Computed values

r2SCAN+rVV10 predicts that the short-circuited TiN(111)/Pca2_1-Hf$_{0.5}$Zr$_{0.5}$O$_{2}$(001)/TiN(111) heterostructure with each electrode terminated by its Ti plane (8 cation planes thick, ordered alloy, rock-salt TiN strained to fit the film, abrupt single-domain model, polarization counted from cubic fluorite, with 1/2 O removed and 1/2 N added for each outermost cation at its top interface, polarized away from the top interface, at the interface that the polarization points away from) (remark: not checked against measurements; the film became distorted at an interface) has a maximum height of the film's O atoms above its outermost cation plane of 1.69 Å.
DD-PBE0 on HSE06 geometries predicts that yttrium substituting for lanthanum adjacent to zirconium substituting for lanthanum in hexagonal La$_{2}$O$_{3}$ (space group #164) (charge 0, spin 1/2, about Cs symmetry, nucleus: O with 1 Zr at 2.12 Å, 1 Y at 2.25 Å and 2 La at 2.43 Å, 2.12 Å from the atom with the most spin) (remark: this charge is never the stable one) has an isotropic hyperfine parameter a for ¹⁷O of -3.81 MHz, a ¹⁷O dipolar hyperfine coupling T (A∥ = a$_{iso}$ + 2T) of -4.55 MHz, a ¹⁷O NQCC of -0.53 MHz and a net unpaired spin inside the atomic Voronoi polyhedron of 0.065 electrons.
r2SCAN ΔSCF on r2SCAN+rVV10 geometries gives a Cr atom (bonded to 6 C, and to 3 Ru of the surface) of intact adsorbed Cr(CO)6 on Ru(0001)-(2×2) with 0.25 ML of O in hcp sites (surface concentration Γ = 0.99 nm⁻²) (remark: not checked against measurements; at best metastable, as a reacted form is lower; less sure for a transition metal in a compound) a work-function-corrected Cr 2p3/2 binding energy shift vs. Cr with 6 bonded C neighbours in Cr(CO)$_{6}$ vapour (Φ of the adsorbate-free surface added) of -2.00 eV, a Cr 2p3/2 binding-energy shift excluding final-state relaxation, with the pre-adsorption surface work function added (reference: Cr bonded to 6 C in gas-phase Cr(CO)$_{6}$) of 0.62 eV and a final-state (FS) term of the Cr 2p3/2 CLS (ref. Cr bound to 6 C in Cr(CO)$_{6}$ gas, adsorbate-free surface WF added) of -2.62 eV.
RPBE predicts that bulk diffusion of Ru in Mo (remark: the same calculation in r2SCAN missed its lab check) has an activation enthalpy of diffusion, including any defect formation enthalpy of 3.50 eV.
r2SCAN meta-GGA gives titanium substituting for silicon in Ni$_{3}$Si (space group #221) (rich limits from the elemental reference phases or the onset of spontaneous vacancy formation, neglecting secondary compound phases) (remark: not checked against measurements) a dissolution energy of Ti from bulk Ti (Ni-rich) of -1.60 eV and a dissolution energy of Ti from bulk Ti (Si-rich) of 0.14 eV.
PBEsol on HSE06 geometries gives sulfur substituting for nitrogen adjacent to titanium substituting for aluminum in AlN (charge 0, spin 1, about C3v symmetry, nucleus: S with 3 Al at 2.20 Å and 1 Ti at 2.35 Å, part of the defect, 2.35 Å from the atom with the most spin) (remark: the isotropic part lacks core polarization) a ³³S Fermi contact hyperfine coupling of -8.61 MHz and a ³³S axial hyperfine coupling constant b (where A∥ = a + 2b) of -0.35 MHz.
harmonic transition-state theory on r2SCAN+rVV10//rev-vdW-DF2 predicts that the elementary step Rh(acac)3* → Rh(acac)2* + acac* on Rh(111) with 0.6 acac nm⁻² preadsorbed (1.57 nm² cell, acac: acetylacetonate) (remark: the same calculation in rev-vdW-DF2 missed its lab check on clean surfaces' barriers; any barrier to entering the layer is left out; an earlier saddle may be higher; the slab's lower magnetic state isn't used; may be too fast, as any rise to the separated fragments isn't counted) has a log10 of the reactive uptake coefficient at 300 °C, excluding site blocking by the layer of 0.0.
HSE06 hybrid DFT gives a Si vacancy with added 3 H near the interface of SiO2 on 4H-SiC(11-20) (2.3 Å on the 4H-SiC side of interface 1) (remark: one site in one model; not checked against measurements) a binding energy (positive if bound) relative to 3 free H atoms (Fermi level at the CBM of 4H-SiC) of 11.64 eV.